Computed values

Task: estimate the r²SCAN result for ordered Rb0.5K0.5Cl in Fm-3m.
Answer: lowest optical-branch frequency at the BZ center (negative for an imaginary mode) 95.78 1/cm

Q: What does r²SCAN give for Cs3TeO4F in P-43m (+3% biaxial strain in the (111) plane)?
A: The lowest optical-branch frequency at the BZ center (negative for an imaginary mode) is 30.39 1/cm, the average high-frequency dielectric constant is 2.407, the long-wavelength index of refraction (isotropic average) is 1.552 and the ne − no is 0.002.

Task: estimate the PBEsol result for YZrAs2 in R-3m.
Answer: lowest optical-branch frequency at the BZ center (negative for an imaginary mode) 138.7 1/cm

Q: What does PBEsol give for AsGa2Al2N5 in R3m?
A: The lowest optical-branch frequency at the BZ center (negative for an imaginary mode) is -82.30 1/cm.

Q: What does PBEsol give for ZrV4W in F-43m?
A: The lowest optical-branch frequency at the BZ center (negative for an imaginary mode) is 148.5 1/cm.

Task: estimate the r²SCAN result for ZrMo2O8 in Pmn21 (+1.6% biaxial strain in the (001) plane).
Answer: lowest optical-branch frequency at the BZ center (negative for an imaginary mode) 38.80 1/cm, average high-frequency dielectric constant 3.406 and long-wavelength index of refraction (isotropic average) 1.845

Task: estimate the r2SCAN+D3(BJ) result for HgLiBr3 in C2/m (biaxial ε∥ = +1%, (001) plane).
Answer: lowest optical-branch frequency at the BZ center (negative for an imaginary mode) 12.01 1/cm

Task: estimate the PET-OMAD-S+D3(BJ) (machine-learned potential) result for SnHf2S2Se4 in P3m1 (biaxial ε∥ = +3%, (0001) plane).
Answer: lowest optical-branch frequency at the BZ center (negative for an imaginary mode) 24.74 1/cm

Q: What does PET-OMat-S (machine-learned potential) give for AlIn2As2Sb in Imm2?
A: The lowest optical-branch frequency at the BZ center (negative for an imaginary mode) is 47.30 1/cm, the κl,avg (300 K) is 12.26 W m-1 K-1 and the orientation-averaged phonon thermal conductivity at 300 K for isotopically pure material is 12.30 W m-1 K-1.

Q: What does PET-OMAD-S (machine-learned potential) give for TaS4 in P4/mcc?
A: The lowest optical-branch frequency at the BZ center (negative for an imaginary mode) is 93.15 1/cm.

Q: What does r²SCAN give for LaPdSi in I41md (+2.25% uniaxial strain along [110], other dimensions held)?
A: The lowest optical-branch frequency at the BZ center (negative for an imaginary mode) is 69.53 1/cm.

Task: estimate the LDA result for SiS2 in P3221 (at 4.5 GPa).
Answer: lowest optical-branch frequency at the BZ center (negative for an imaginary mode) 79.89 1/cm, average high-frequency dielectric constant 7.380, long-wavelength index of refraction (isotropic average) 2.717 and ne − no 0.193

Q: What does PET-OMAD-S+D3(BJ) (machine-learned potential) give for ordered Cs2S0.5Se0.5 in R-3m?
A: The lowest optical-branch frequency at the BZ center (negative for an imaginary mode) is 26.26 1/cm.

Task: estimate the r²SCAN result for HfHgBr6 in R-3 (same cell size and shape as HgHfCl6).
Answer: lowest optical-branch frequency at the BZ center (negative for an imaginary mode) 26.99 1/cm, average high-frequency dielectric constant 5.733 and long-wavelength index of refraction (isotropic average) 2.394

Task: estimate the PET-OMat-S+D3(BJ) (machine-learned potential) result for Sc2O2S in P-3m1.
Answer: lowest optical-branch frequency at the BZ center (negative for an imaginary mode) 188.1 1/cm, κl,avg (300 K) 14.78 W m-1 K-1, lattice thermal conductivity κ⊥ (normal to c) at 300 K 16.63 W m-1 K-1, phonon thermal conductivity along the c-axis at 300 K 11.08 W m-1 K-1 and orientation-averaged phonon thermal conductivity at 300 K for isotopically pure material 14.91 W m-1 K-1

Task: estimate the PBEsol result for ordered CuIn0.5Ga0.5Se2 in I-4 (ε_[110] = +1%, uniaxial).
Answer: lowest optical-branch frequency at the BZ center (negative for an imaginary mode) 58.76 1/cm

Q: What does SevenNet-0 (machine-learned potential) give for Cu2CaSiSe4 in I-42m (remark: doubtful: it relaxed to a cell whose proportions differ from the given one's by over 8%)?
A: The lowest optical-branch frequency at the BZ center (negative for an imaginary mode) is 45.44 1/cm.

Q: What does LDA give for InAuS2 in R-3m?
A: The lowest optical-branch frequency at the BZ center (negative for an imaginary mode) is 62.83 1/cm.

Q: What does rVV10 give for MgSnS2 in P63mc?
A: The lowest optical-branch frequency at the BZ center (negative for an imaginary mode) is 23.85 1/cm.

In the lab, SrSiO3 (monoclinic) shows a refractive index of 1.637 (at 589 nm, larger of two listed indices).
Task: estimate the r2SCAN+D4 result for strontium metasilicate in Pm-3m.
Answer: lowest optical-branch frequency at the BZ center (negative for an imaginary mode) 257.7 1/cm, average high-frequency dielectric constant 3.666, long-wavelength index of refraction (isotropic average) 1.915 and ne − no 0.000

Measurements on unstrained BaO (Fm-3m) find an electronic permittivity of 3.9 (square of refractive index). Measurements on unstrained BaO (cubic, Fm-3m) find a refractive index of 1.9841 (single crystal, at 589 nm, 298 K).
Task: estimate the PBEsol result for rocksalt barium monoxide (biaxial ε∥ = +2.4%, (001) plane).
Answer: lowest optical-branch frequency at the BZ center (negative for an imaginary mode) -71.14 1/cm, average high-frequency dielectric constant 4.252, long-wavelength index of refraction (isotropic average) 2.062 and ne − no 0.027

Q: What does MACE-MPA-0 (machine-learned potential) give for Ru4AlTa in F-43m?
A: The lowest optical-branch frequency at the BZ center (negative for an imaginary mode) is -92.41 1/cm.

Experimentally, Si (Fd-3m) has a thermal conductivity of 150 W/(m K) (bulk).
Q: What does r²SCAN give for open-framework Si (Si24) in Cmcm?
A: The lowest optical-branch frequency at the BZ center (negative for an imaginary mode) is 58.89 1/cm, the κl,avg (300 K) is 65.65 W m-1 K-1 and the orientation-averaged phonon thermal conductivity at 300 K for isotopically pure material is 68.43 W m-1 K-1.

Q: What does LDA give for BaHgAsH in P4/nmm?
A: The lowest optical-branch frequency at the BZ center (negative for an imaginary mode) is 41.84 1/cm.